Simulation summary

formula & symmetry & case & method & remark & result & observed \\
\hline
MgScGaO₄ & R3m, #160 & neutral V_O (next to 1 Mg and 3 Sc), 28-atom host supercell & PBE0 & - & calculated largest gap near EF 3.036 eV; calculated HOMO-LUMO gap 1.916 eV & - \\
Co2Pd & Immm & (100) surface, 5.2 Å film & vdW-DF & - & calculated band-gap energy 0.0 eV & - \\
Ni₂AsBi(11-20) surface & P-6m2, #187 & film 7.6 angstroms in thickness & DFT-LDA & - & electron work function 4.8 eV & - \\
HfTi₃O₈ & Cm, #8 & N_O (site 1 of 8), 1/24 substitution & GGA-PBEsol & - & lattice parameter a 12.48 Å; lattice parameter b 3.794 Å; lattice parameter c 6.639 Å; mean dopant–neighbour distance over the 3 closest atoms 2.011 Å; atomic volume change ΔΩ/Ω0 0.594 % & - \\
SnSi₂Ge₃(0 1 0) surface & Imm2, #44 & 6.0 Å slab, dangling bonds saturated with H & DFT-LDA & - & slab thickness between the outermost non-H nuclei 4.182 Å; shortest distance between non-H atoms 2.356 Å & - \\
Na3Li3CdBr8 & C2/m & neutral Li vacancy (site 2 of 2), 30-atom cell & PBE0 & - & calculated HOMO-LUMO gap 0.000 eV; net spin magnetic moment per cell 1 Bohr magnetons; max. atomic spin moment ms 0.113 Bohr magnetons & - \\
SnSiO₄ & Cmmm, #65 & - & GGA-PBEsol & - & lattice parameter a 6.271 Å; lattice parameter b 6.433 Å; lattice parameter c 2.953 Å; D_calc 5.877 g/cm^3; mean nearest-neighbour distance 1.838 Å; avg. distance from Si to its 6 NNs 1.830 Å & - \\
ilmenite-type ZnSnO₃ & - & Cd_Zn, 1/8 substitution & GGA-PBEsol & - & lattice parameter a 5.343 Å; lattice parameter c 14.14 Å; mean dopant–neighbour distance over the 6 closest atoms 2.285 Å; atomic volume change ΔΩ/Ω0 1.756 % & - \\
Si₃Ge₅ & P-43m, #215 & - & GGA-PBE & doubtful & ΔE_mix vs. Fd-3m Ge and Fd-3m Si 26.53 meV/atom & - \\
WN(10-10) surface & P6₃mc, #186 & film 7.6 angstroms in thickness & PET-MAD-S 1.6 (machine-learned potential) & - & surface energy γ 1.3 J/m² & - \\
Hf₃Mo₂WN₆ & P3, #143 & - & MACE-MPA-0 (machine-learned potential) & - & Hill shear modulus 42.57 GPa; Hill-averaged Young's modulus 120.6 GPa; frequency of the highest optical mode at Γ in the computed cell 511.1 cm^-1; HfWN₂–HfMoN₂ mixing energy (P-6 endmembers as reference) 2.853 meV/atom; ν_VRH 0.416 & - \\
CdIn2S4 & I41/amd & Se substituting for S, 1 in 16 & PBEsol+D3 & - & calculated largest gap near EF 0.719 eV; calculated HOMO-LUMO gap 0.719 eV & undoped CdIn2S4 (Fd-3m): band gap = 2.28 eV (300 K, indirect, absorption) \\
LaAlGe & I41md & (110) surface, 4.6 Å film & GGA-PBE & - & mean nearest-neighbour distance 2.703 Å; geometric slab thickness excluding atomic radii 3.167 Å; minimum interatomic distance 2.495 Å & - \\
RuNi & P4/mmm & (101) surface, 4.2 Å film & GGA-PBE & - & electronic DOS in a window of about ±0.2 eV centered on the Fermi energy 1.425 states/eV per atom & - \\
Mo₃ReS₈ & Pmm2, #25 & - & vdW-DF-cx & doubtful: it includes the strain energy of another functional's geometry & ΔEf -1.0 eV per atom & - \\
rhombohedral BaTiO₃ & - & neutral V_Ti, 35-atom supercell at +1.2% (0001) epitaxial strain & r²SCAN & - & calculated largest gap near EF 2.835 eV; calculated HOMO-LUMO gap 0.000 eV & undoped BaTiO3 (tetragonal perovskite): band gap = 3.2 eV (approximate value) \\
MgZn₃S₃Te & P3m1, #156 & Sb_Te, 1/4 substitution & GGA-PBEsol & doubtful: the moment doesn't fit the electron count, so bands are partly filled on this k-mesh & calculated HOMO-LUMO gap 0.000 eV & - \\
BP & P6₃/mmc, #194 & free-standing 2D crystal, N = 3 layers & r2SCAN+rVV10 & - & electron affinity 4.9 eV & - \\
Si2CGe & Pmn21 & (100) surface, 6.7 Å film & GGA-PBEsol & - & electron affinity 4.4 eV & - \\
alpha-AgF2 & Pbca & sheet, 1 layer & r2SCAN+D3(BJ) & - & electron work function 7.4 eV & - \\
AgInSn & P3m1, #156 & - & PET-OMAD-S (machine-learned potential) & without LO-TO splitting & highest Γ-point phonon frequency 138 cm^-1 & - \\
hexagonal TiB₂ & - & neutral Oᵢ, B-rich limit, 24-atom supercell & MS2 & doubtful: it includes the strain energy of another functional's geometry & defect formation enthalpy ΔHf 2.5 eV & - \\
β-Si₃N₄(0001) surface & P6₃/m, #176 & film 5.9 angstroms in thickness & PW91 & - & IP 6.2 eV & - \\
SnSiGeC & Pmm2 & - & GGA-PBE & - & volume 19 Å^3/atom & - \\